First-principles data

When Al substituting for Ge in SnGeS4 (space group I41/a) (1 in 10) is calculated with r2SCAN (remark: doubtful), the total magnetic moment per cell is 0.489 Bohr magnetons and the highest spin moment of any atom is 0.022 Bohr magnetons.
When the (110) surface of SnGe (space group F-43m) (6.5 Å film, hydrogen-capped) is calculated with PET-OMat-S (machine-learned potential), the surface energy referenced to the bulk and molecular H2 is 0.333 J m⁻².
When a (10-11) surface slab of nickel subsulfide (Ni3S2) (thickness ≈ 12 Å, Al substituted for the outermost Ni) is calculated with AM05, the work function Φ is 4.99 eV.
We ran r2SCAN on Y2TaNbO8 (space group No. 71) (remark: doubtful: it includes the strain energy of another functional's geometry) and found that its ΔH_f is -3.35 eV per atom.
We ran EAM (force field) on WCoAl (space group No. 151) and found that its atomic volume is 15.1 Å³/atom.
We ran PBE on a sheet of GeBi2Te4 (space group R3m) (1 layer) and found that its theoretical E_g is 0.38 eV. In the lab, bulk GeBi2Te4 (R-3m) shows a band gap of 0.18 eV.
We ran PBEsol on In5AlP4As2 (space group No. 156) and found that its theoretical largest energy gap near the Fermi level is 0.427 eV and its theoretical gap between the highest occupied and lowest unoccupied levels is 0.427 eV.
We ran LDA+U on perovskite rubidium manganese fluoride (space group No. 221) and found that its highest spin moment of any atom is 4.659 Bohr magnetons.